Computed values

W2MoS3Se3, sheet, +1% biaxial strain in its plane by DFT-PBE → nearest-neighbor distance averaged over all atoms 2.461 angstrom, distance between the outermost atomic planes 3.409 angstrom, min. S–1NN distance 2.407 angstrom, first-shell S bond distance (max.) 2.435 angstrom
La4S5O (space group Cm), -3.6% biaxial strain in the (001) plane by DFT-PBE → unit cell dimension a 16.50 angstrom, lattice parameter b 4.134 angstrom, c-axis length 8.112 angstrom, crystallographic density Dx 4.863 g cm⁻³, nearest-neighbor distance averaged over all atoms 2.673 angstrom, min. S–1NN distance 2.783 angstrom
manganese ditelluride (MnTe₂) (space group Pa-3) by DFT-PBEsol → density of electronic states g(E) within roughly 0.4 eV on either side of the Fermi level 0.748 states/eV per atom, spin polarization around the Fermi energy -23.90 %, maximum spin magnetic moment on a single atom 3.433 Bohr magnetons; vs expt.: ordered moment 5 μB (cubic, for Mn, 4.2 K)
Pt3 Se5 Te1 (space group P3m1), +1.6% biaxial strain in the (0001) plane by rev-vdW-DF2 → computed bandgap 0.00 eV
Hf2 Pt1 S8 Sn1 (space group P2/m), -2.4% uniaxial strain along [100], other dimensions held by revPBE → computed lowest direct bandgap 0.683 eV
Sc2GaAlO6 (space group P-6m2) by GW (G0W0 from PBE) → computed lowest direct bandgap 5.531 eV
Ge3 Si3 V1 W2 (space group I4mm) by PET-OMat-S (machine-learned potential) → cell volume per atom 14.3 A^3/atom
ruthenium (Ru), +1% biaxial strain in the (0001) plane by optB88-vdW → lowest optical-branch frequency at the BZ center (negative for an imaginary mode) 185.3 cm^-1
Co1 Ni1 Se2 (space group P-3m1), +2% biaxial strain in the (0001) plane, other dimensions held by DFT-PBEsol → density of electronic states g(E) within roughly 0.2 eV on either side of the Fermi level 0.873 states/eV per atom, mean Fermi velocity ⟨vF⟩ 3.210 10⁵ m/s, E_strain 10.82 meV/atom, avg. in-plane stress (+ = tension) 5.958 GPa
As2 Ga2 In3 P3 (space group R3m), at 2 GPa by DFT-PBEsol (remark: without LO-TO splitting) → top zone-centre optical mode 346 cm^-1
ordered Ge₀.₇₅Si₀.₂₅ (space group P-6m2) by GFN1-xTB (tight binding) → cell volume per atom 23.7 A^3/atom
Pd3Au3Ge2 (space group R-3m), at 4 GPa by DFT-PBE → unit cell dimension a 4.446 angstrom, c-axis length 23.02 angstrom, crystallographic density Dx 13.34 g cm⁻³, nearest-neighbor distance averaged over all atoms 2.711 angstrom, average distance from the Au site to its first coordination shell 2.934 angstrom
In2 N5 Sc2 Y1 (space group Immm) by DFT-PBE (remark: doubtful: it includes the strain energy of another functional's geometry) → formation enthalpy -0.92 eV per atom
ordered AlAs₀.₅P₀.₅ (space group R3m), +1.5% biaxial strain in the (11-20) plane by GW (G0W0 from PBE) → computed bandgap 1.91 eV
Co1 Fe2 Mn1 (space group R3m) by PET-OMat-S (machine-learned potential) → lowest optical-branch frequency at the BZ center (negative for an imaginary mode) 120.8 cm^-1
Ir1 Mo2 (space group Fm-3m) by DFT-PBE → crystallographic density Dx 11.66 g cm⁻³, nearest-neighbor distance averaged over all atoms 2.609 angstrom, unit cell dimension a 6.026 angstrom, ⟨dNN⟩ (Ir site, 8-fold coordination) 2.609 angstrom